## BaCu₂F₈Pb [I422]
r²SCAN+U results
mean Bader basin volume (Ba): 23.3 Å³
mean Bader basin volume (Pb): 20.1 Å³
mean Bader basin volume (Cu): 11.3 Å³
mean Bader basin volume (F): 14.8 Å³

## BaAg5In2 [Immm]
r2SCAN results
mean Bader basin volume (Ba): 28.0 Å³
mean Bader basin volume (Ag): 22.9 Å³
mean Bader basin volume (In): 24.0 Å³

## BMgO₄Ti [Pmc2₁]
r²SCAN+U results
mean Bader basin volume (Mg): 4.7 Å³
mean Bader basin volume (Ti): 8.3 Å³
mean Bader basin volume (B): 1.5 Å³
mean Bader basin volume (O): 13.7 Å³

## FePd₁₂Zr₃ [P4/mmm]
r2SCAN results
mean Bader basin volume (Zr): 12.4 Å³
mean Bader basin volume (Fe): 11.3 Å³
mean Bader basin volume (Pd): 16.8 Å³

## Hg₂P₂O₇·2H₂O [P1̄]
r2SCAN results
mean Bader basin volume (Hg): 18.5 Å³
mean Bader basin volume (H): 1.8 Å³
mean Bader basin volume (P): 2.9 Å³
mean Bader basin volume (O): 15.3 Å³

## C16H18Br2N2Zn [P21/m]
r²SCAN+rVV10 results
mean Bader basin volume (N): 14.1 Å³
mean Bader basin volume (H): 6.8 Å³
mean Bader basin volume (Zn): 12.6 Å³
mean Bader basin volume (C): 10.4 Å³
mean Bader basin volume (Br): 40.6 Å³

## Pt₅Si₃Sr₂ [Ibam]
r2SCAN results
mean Bader basin volume (Sr): 16.8 Å³
mean Bader basin volume (Pt): 24.1 Å³
mean Bader basin volume (Si): 11.5 Å³

## Sr6Ag2Al [Fmmm]
r2SCAN results
mean Bader basin volume (Sr): 30.8 Å³
mean Bader basin volume (Ag): 52.3 Å³
mean Bader basin volume (Al): 55.0 Å³

## Pd6TeSe [Amm2]
r2SCAN results
mean Bader basin volume (Pd): 16.1 Å³
mean Bader basin volume (Te): 18.8 Å³
mean Bader basin volume (Se): 16.7 Å³

## Ca2Cu2Ag [P4/mbm]
r2SCAN results
mean Bader basin volume (Ca): 14.5 Å³
mean Bader basin volume (Cu): 23.8 Å³
mean Bader basin volume (Ag): 30.5 Å³

## Pd₂Rh [Immm]
r2SCAN results
mean Bader basin volume (Rh): 14.7 Å³
mean Bader basin volume (Pd): 14.7 Å³

## F₅Ge₄O₂₉Y₁₄ [P1]
r2SCAN results
mean Bader basin volume (Y): 12.4 Å³
mean Bader basin volume (Ge): 8.3 Å³
mean Bader basin volume (O): 15.4 Å³
mean Bader basin volume (F): 14.6 Å³

## BaMg2ZnGe [I4mm]
r2SCAN results
mean Bader basin volume (Ba): 28.4 Å³
mean Bader basin volume (Mg): 9.6 Å³
mean Bader basin volume (Zn): 36.7 Å³
mean Bader basin volume (Ge): 41.6 Å³

## C28H26N4NiO10 [P-1]
r²SCAN+rVV10 results
mean Bader basin volume (N): 14.9 Å³
mean Bader basin volume (H): 4.9 Å³
mean Bader basin volume (Ni): 8.8 Å³
mean Bader basin volume (C): 9.7 Å³
mean Bader basin volume (O): 17.0 Å³

## Cu₄In₉Sc₁₁ [Cmmm]
r2SCAN results
mean Bader basin volume (Sc): 12.7 Å³
mean Bader basin volume (Cu): 21.4 Å³
mean Bader basin volume (In): 29.5 Å³

## CoCsO₃Yb [Cmcm]
r²SCAN+U results
mean Bader basin volume (Cs): 33.7 Å³
mean Bader basin volume (Yb): 12.7 Å³
mean Bader basin volume (Co): 10.9 Å³
mean Bader basin volume (O): 16.3 Å³